Formula; Space group; Method; Calculated Eg [eV]
Cs2SrSiO4; Pca21; HSE06; 5.24
Tl3VO4; I-43m; HSE06; 3.20
ordered Cu2Cd0.5Zn0.5GeO4; P2/c; HSEsol; 1.92
Pb2ZnTeF4; Pmn21; HSE06; 2.77